Computed values

When ThCu2Sb2 in P-3m1 (+1.5% biaxial strain in the (0001) plane) is calculated with DFT-r2SCAN, the DOS within ~0.2 eV of EF is 0.078 states/eV per atom, the ΔE vs. the undeformed cell is 5.638 meV per atom and the average in-plane stress (σxx + σyy)/2 (tensile > 0) is 2.620 GPa.
When Bi2FeAlO6 in P4/mmm is calculated with vdW-DF2, the net magnetization is 0.4 μ_B/atom.
When CrPt in P4/mmm (-3% uniaxial strain along [001]) is calculated with DFT-PBEsol, the unit-cell parameter a is 2.681 Å, the c is 3.704 Å, the density is 15.42 g cm⁻³, the average nearest-neighbor distance is 2.650 Å, the shortest Pt–neighbor distance in the first coordination shell is 2.650 Å and the maximum first-shell Pt–neighbour separation r_max is 2.681 Å.
When Cr5B3 in I4/mcm (+1.5% biaxial strain in the (001) plane, other dimensions held) is calculated with DFT (LDA), the DOS within ~0.4 eV of EF is 0.850 states/eV per atom.